Crystal, Theory, Sn-Cl distance (centre to ligand) [Å], Sn-N distance (centre to ligand) [Å], Intrinsic atomic orbital charge on the central Sn [e], Bader charge on the central Sn [e]
gaseous SnCl2(NMe3), PBE0-D3(BJ), 2.417, 2.400, 0.68, 1.19